Simulation summary

## gas-phase reaction MgF → Mg + F
PBE0-D3(BJ) results
Mg-F distance to the leaving ligand in the reactant: 1.766 Å
total Wiberg-Mayer bond order to the leaving ligand: 0.20
relaxed force constant of the bond that breaks: 303 N/m
Bader charge on the leaving ligand in the reactant: -0.92 e
electronic dissociation energy to unrelaxed fragments: 430 kJ/mol